Calculated properties

r²SCAN predicts that the (1 0 0) Sr5Ca2 surface (#15) (thickness t = 9.1 Å) has a mean nearest-neighbour (NN) spacing of 4.050 Å, a film thickness (nucleus to nucleus) of 7.948 Å and a shortest interatomic distance of 4.023 Å. MACE-MPA-0+D3(BJ) (machine-learned potential) gives a substitutional phosphorus impurity at the sulfur site (P_S) (site 1 of 2) in Hf3ZrS2Se6 (#156) (on 1 of 8 sublattice sites) a substitutional energy of 2.20 eV. SCAN+rVV10 gives In2Al3Sb5 (Imm2) a conduction-band effective mass of 0.05 m_0. r²SCAN predicts that a substitutional indium impurity at the magnesium site (In_Mg) in Mg3Rh3Ge (#166) (on 1 of 12 sublattice sites) has a DOS within ~0.4 eV of EF of 0.248 states/eV per atom. vdW-DF2 predicts that MnCo2 (#63) has a DOS within ~0.2 eV of EF of 1.192 states/eV per atom. r²SCAN+D3(BJ)-ATM predicts that an ultrathin sheet of Ca2CdI6 (#12) (1L nanosheet) has a cleavage energy of 0.15 J/m². TM gives the (1 0 0) YAu2Al2 surface (#139) (thickness t = 8.2 Å) (remark: doubtful) a DOS within ~0.2 eV of EF of 0.574 states/eV per atom. GGA-PBEsol gives the (1 0 0) CrFe5Ni6 surface (#12) (thickness t = 6.1 Å) (remark: doubtful) a magnetic moment of 1.09 μB/atom. HSEsol predicts that a (0 1 0)-oriented surface of gallium(III) oxide (Ga2O3) (#60) (thickness t = 5.0 Å) (remark: doubtful: it includes the strain energy of another functional's geometry) has a surface energy σ of 1.63 J/m². HSE gives a neutral vacancy on the nitrogen sublattice (V_N) (next to 6 Zr) in HfZrCN (#156) (32-atom supercell, elemental reference states) (remark: doubtful: it includes the strain energy of another functional's geometry) an E_form of 2.69 eV. r²SCAN+rVV10 predicts that Pb3CdSSe3 (#44) has a volume of 26.9 Å³/atom. r²SCAN+D3(BJ)+SOC predicts that the (0001) surface of Pt3Sn (P63/mmc) (4.6 Å film) has a vacuum work function of 5.07 eV. r²SCAN gives the (1 0 0) IrBiS surface (#29) (thickness t = 6.1 Å) a mean nearest-neighbour (NN) spacing of 2.424 Å, a film thickness (nucleus to nucleus) of 4.786 Å and a shortest interatomic distance of 2.302 Å. rVV10 predicts that Sn2S3Se (#2) (remark: doubtful: differences from other cells or methods may come from unequal k-meshes, smearings or other settings) has a reciprocal of the direction-averaged inverse hole effective mass of 2.556 m_0. PET-OMat-S (machine-learned potential) predicts that In substituting for Ge in A15 Mo3Ge (Pm-3n) (1 in 8) has a substitutional energy of 1.53 eV. PBEsol+D3 predicts that the (1 1 0) BaCaZnIn surface (#216) (thickness t = 13.9 Å) has a vacuum work function of 2.96 eV. rVV10 gives VPtS4 (C2/m) a DOS within ~0.4 eV of EF of 0.411 states/eV per atom, a near-EF spin polarization of 44.22 % and a maximum local spin moment of 1.013 Bohr magnetons. r²SCAN gives Nb2TiC3 (#12) a lattice constant a of 5.431 Å, a unit-cell edge length b of 9.407 Å and a c lattice constant of 5.429 Å. DD-r²SCANH predicts that Hg substituting for Na in CsKNa2Te2 (C2/m) (1 in 8) has a computed largest gap near EF of 1.316 eV and a computed highest occupied to lowest unoccupied eigenvalue gap of 0.000 eV. HSE predicts that the (11-20) Cr3N surface (#182) (thickness t = 9.2 Å) (remark: doubtful: it includes the strain energy of another functional's geometry) has a surface energy σ of 2.73 J/m². r²SCAN0 gives Sb substituting for Te in Bi2STeCl2 (P3m1) (25% Sb) (remark: doubtful) a computed largest gap near EF of 1.256 eV, a total magnetic moment per cell of 0.000 Bohr magnetons and a maximum local spin moment of 0.000 Bohr magnetons. HISS+SOC gives the (1 1 0) MgNi2Ga surface (#123) (thickness t = 4.1 Å) a vacuum work function of 4.29 eV. r²SCAN predicts that the (11-20) Y2ScN3 surface (#164) (thickness t = 5.0 Å) has a VBM depth below vacuum of 2.86 eV. r²SCAN gives the (1 1 0) TaIrGe surface (#216) (thickness t = 12.6 Å) a mean nearest-neighbour (NN) spacing of 2.541 Å, a film thickness (nucleus to nucleus) of 10.73 Å and a shortest interatomic distance of 2.481 Å.